Simulation summary

clean rutile GeO2 (110) surface, ordered monolayer of the amine C12H27N (R-NH2 → RNH2*, R = dodecyl), 3.74 molecules per nm², 2 per cell by rev-vdW-DF2 (remark: this kind of calculation missed its lab check; sensitive to the slab's thickness) => monolayer height, measured from the uncoated surface's highest atom to the molecules' highest atom with H omitted 11.5 Å
bare wurtzite ZnO(10-10), ordered monolayer of the carboxylic acid C13H23F3O2 (R-COOH → RCOO* + H*, R = 12,12,12-trifluorododecyl, H* on a surface anion), 3.98 molecules per nm², 2 per cell by rev-vdW-DF2 (remark: this kind of calculation missed its lab check) => monolayer height, measured from the uncoated surface's highest atom to the molecules' highest atom with H omitted 14.4 Å
bare WC(0001), ending in W, ordered monolayer of the thiol C10H5F17S (R-SH → RS* + ½ H2, R = 1H,1H,2H,2H-perfluorodecyl), 2.28 molecules per nm², 1 per cell by rev-vdW-DF2 (remark: this kind of calculation missed its lab check) => monolayer height, measured from the uncoated surface's highest atom to the molecules' highest atom with H omitted 10.3 Å
clean hexagonal La2O3(0001) slab, ordered monolayer of the sulfonic acid C6H6O3S (R-SO3H → RSO3* + H*, R = phenyl, H* on a surface anion), 3.74 molecules per nm², 2 per cell by rev-vdW-DF2 (remark: this kind of calculation missed its lab check; includes a rearrangement of the surface) => monolayer height, measured from the uncoated surface's highest atom to the molecules' highest atom with H omitted 6.4 Å
bare Ir(111), ordered monolayer of the thiol C6HF5S (R-SH → RS* + ½ H2, R = pentafluorophenyl), 3.93 molecules per nm², 2 per cell by rev-vdW-DF2 (remark: this kind of calculation missed its lab check) => monolayer height, measured from the uncoated surface's highest atom to the molecules' highest atom with H omitted 6.9 Å
pristine (0001) facet of Ti, ordered monolayer of the thiol C4H10S (R-SH → RS* + ½ H2, R = butyl), 4.49 molecules per nm², 1 per cell by rev-vdW-DF2 (remark: this kind of calculation missed its lab check; r2SCAN+rVV10's magnetism here may be an artefact; without spin, though the layer may be magnetic) => monolayer height, measured from the uncoated surface's highest atom to the molecules' highest atom with H omitted 6.1 Å
adsorbate-free GaN(10-10), ordered monolayer of the amine C12H27N (R-NH2 → RNH2*, R = dodecyl), 2.43 molecules per nm², 2 per cell by rev-vdW-DF2 (remark: this kind of calculation missed its lab check; protons moved, so the layer isn't quite the equation's product) => monolayer height, measured from the uncoated surface's highest atom to the molecules' highest atom with H omitted 8.2 Å
bare Cu(110), ordered monolayer of the thiol C10H5F17S (R-SH → RS* + ½ H2, R = 1H,1H,2H,2H-perfluorodecyl), 3.19 molecules per nm², 2 per cell by rev-vdW-DF2 (remark: this kind of calculation missed its lab check; without the metal adatoms that real thiolates bind) => monolayer height, measured from the uncoated surface's highest atom to the molecules' highest atom with H omitted 12.5 Å